| Crystal | Case | Theory | Remark | Common logarithm of the forward reaction rate coefficient (per second, from the adsorbed state) at 250 °C |
|---|---|---|---|---|
| clean (110) surface of tungsten | reaction Hf(NMe2)4 → Hf(NMe2)3* + NMe2* (Hf(NMe2)4 = tetrakis(dimethylamido)hafnium) at a full inhibitor layer of ethanethiol (bound by EtSH → C2H5S* + ½ H2; 6.1 per nm²), less one molecule per cell,, 1.48 nm² supercell, gas pressure 10 Pa | transition-state theory on rev-vdW-DF2//r2SCAN+rVV10 | not checked against measurements; an unconfirmed saddle; with estimated vibrations | -12.0 |
| model SiOCH surface (methylated a-SiO2, 2.8 Si-CH3 and 1.4 OH per nm²) bearing O-MoOCl3* formed from O-H* and MoOCl4 with release of HCl | reaction MoOCl3* + H2 → MoHCl3(OH)*, 1.45 nm² supercell, gas pressure 10 Pa | transition-state theory on optB88-vdW//r2SCAN+rVV10 | not checked against measurements; one patch of a glass that a learned potential made; the reference surface relaxed to a lower form; the slab may have a lower form; with estimated vibrations | -10.2 |
| amorphous Al2O3 with 7.2 OH per nm² | reaction SiMe3Cl → SiMe3* + Cl* (SiMe3Cl = chlorotrimethylsilane), 1.11 nm² cell, gas at 10 Pa | transition-state theory on HSE06-D3(BJ)//r2SCAN+rVV10 | r2SCAN+rVV10 missed its lab check on sticking probabilities; one patch of a glass that a learned potential made; the slab has a lower form; with estimated vibrations | -0.8 |
| amorphous HfO2 with 6.7 OH per nm² | reaction Hf(NMe2)4 → HfC8H24N4(H)* (in which the surface's O-H bond parts, with what it took from the surface in brackets; Hf(NMe2)4 = tetrakis(dimethylamido)hafnium) at a full inhibitor layer of trichloro(propyl)silane (bound by Si(nPr)Cl3 + H* → SiC3H7Cl2* + HCl; 2.5 per nm²), less one molecule per cell,, 1.19 nm² cell, gas at 10 Pa | transition-state theory on rev-vdW-DF2//r2SCAN+rVV10 | not checked against measurements; one patch of a glass that a learned potential made; with estimated vibrations | 10.8 |
| Si(110) at 1 ML H coverage (one H on every top-layer Si) | reaction AsH3 → AsH2* + H* (opening one of the surface's Si-Si bonds), 1.25 nm² supercell, gas pressure 10 Pa | transition-state theory on ωB97M-V//r2SCAN+rVV10 | r2SCAN+rVV10 missed its lab check on sticking probabilities; with estimated vibrations | -10.3 |
| amorphous Si3N4 film surface with NH2 and NH site densities of 4.3 and 4.3 nm⁻², respectively | reaction [C5H9O2]* + Ru(EtCp)2 → EtCp* + [C5H9O2]Ru(EtCp) (Ru(EtCp)2 = bis(ethylcyclopentadienyl)ruthenium) at a full inhibitor layer of pivalic acid (bound by tBuCOOH + NH2* → C5H9O2* + NH3; 3.4 per nm²), less one molecule per cell,, 1.16 nm² supercell, gas pressure 10 Pa | transition-state theory on optB88-vdW//r2SCAN+rVV10 | not checked against measurements; from a constrained structure, not a true saddle; its edge-sharing tetrahedra may be unusually reactive; one patch of a glass that a learned potential made; the slab has a lower form; with estimated vibrations | -46.6 |
| clean (0001) surface of ruthenium | reaction Hf(NMe2)4 → Hf(NMe2)3* + NMe2* (Hf(NMe2)4 = tetrakis(dimethylamido)hafnium) at a full inhibitor layer of ethanol (bound by EtOH → C2H5O* + ½ H2; 5.7 per nm²), less one molecule per cell,, 1.57 nm² supercell, gas pressure 10 Pa | transition-state theory on optB88-vdW//r2SCAN+rVV10 | not checked against measurements; an unconfirmed saddle; the inhibitors move aside, over an unknown barrier; with estimated vibrations | -2.1 |
| clean (100)-oriented TiN surface | reaction [C5H4N]* + Ru(tmm)(CO)3 → [C5H4N]Ru(tmm)(CO)2* + CO (Ru(tmm)(CO)3 = tricarbonyl(trimethylenemethane)ruthenium) at a full inhibitor layer of pyridine (bound by pyridine → C5H4N* + ½ H2; 4.5 per nm²), less one molecule per cell,, 1.78 nm² supercell, gas pressure 10 Pa | transition-state theory on rev-vdW-DF2//r2SCAN+rVV10 | not checked against measurements; from a constrained structure, not a true saddle; with estimated vibrations | -34.7 |